Simulation summary

We ran r2SCAN+D3(BJ)-ATM on Sb substituting for P (next to 3 Mo and 3 W) in TaW2MoP4 (space group P3m1) (1 in 16) and found that its substitution energy E_sub is 3.0 eV. We ran DFT-PBEsol on Cd substituting for In (site 2 of 3) in In3B3P5As (space group P3m1) (1 in 9) and found that its substitution energy E_sub is -0.1 eV. We ran PET-OMat-S (machine-learned potential) on B replacing C (BC) in monoclinic La2Ru2CGe2 (space group C2/m) (on 1 of 4 sublattice sites) and found that its substitution energy E_sub is -0.1 eV. We ran DFT-PBEsol on Al replacing Fe (AlFe) (site 2 of 5) in rhombohedral Fe5Co2Ni (space group R3m) (on 1 of 20 sublattice sites) and found that its substitution energy E_sub is -1.2 eV.